Computed values

Q: What does r2SCAN with HSE06 band edges give for a native gallium interstitial (Ga_i) in alpha-Ga2O3 (space group R-3c, No. 167) (remark: further charges may be stable)?
A: The N_unpaired (q = +3) is 0.00 and the N_unpaired (q = +2) is 1.

Task: estimate the r2SCAN with HSE06 band edges result for Al on Ge's site in CaGe2O5 (space group Pbam) (site 4e at 0 0 0.25) (remark: further charges may be stable).
Answer: N_unpaired (q = 0) 1 and N_unpaired (q = -1) 0.00